First-principles data

| Compound | Symmetry | System | Method | Remark | Substitution energy [eV] |
|---|---|---|---|---|---|
| Ga₃P₂As | #186 | Ga-site In (next to 1 As and 3 P), substituted fraction x = 1/24 | r2SCAN+D3(BJ)-ATM | - | 0.41 |
| Ga₄In₂P₅As | #156 | Ga-site Pb (site 2 of 4), substituted fraction x = 1/16 | GGA-PBEsol | - | 1.81 |
| IrAsTe | #198 | As-site Se, substituted fraction x = 1/8 | optB88-vdW | doubtful: it includes the strain energy of another functional's geometry | 0.68 |
| CoCa₂C₂N₂ | #72 | Co-site Ga, substituted fraction x = 1/4 | mBEEF | doubtful: it includes the strain energy of another functional's geometry | 2.48 |
| GaTi₄SiC₂ | #187 | Ga-site Cd, substituted fraction x = 1/4 | r²SCAN | - | 1.16 |
| Ga₂In₄Te₃Se₃ | #156 | Te-site P (site 3 of 3), substituted fraction x = 1/9 | r2SCAN+rVV10+SOC | doubtful: it includes the strain energy of another functional's geometry | 1.14 |
| CuCaO₂ | #123 | Ca-site Ta, substituted fraction x = 1/8 | r²SCAN | - | 0.04 |
| RbCu4Se3 | P4/mmm | Cd substituting for Cu, 1 in 16 | GGA-PBEsol | - | -0.19 |